First-principles data

1. Si(100)-p(2×2) (clean, buckled dimers), Si atom (in C3H9Si; bonded to 3 C, and to Si of the surface) of reacted SiMe3(NHSiMe3) (split into C3H9Si (on Si) and C3H10NSi (on Si)), areal coverage of 0.85 per square nanometer: PBEsol ΔSCF on r2SCAN+rVV10 geometries (remark: its lab check passed, but had no case like this; other products may be lower) E$_B$(Si 2p3/2) (adsorbate-free surface E$_{vac}$ = 0, calibrated to one experimental line) 104.85 eV, Si 2p3/2 BE shift from the substrate signal 0.51 eV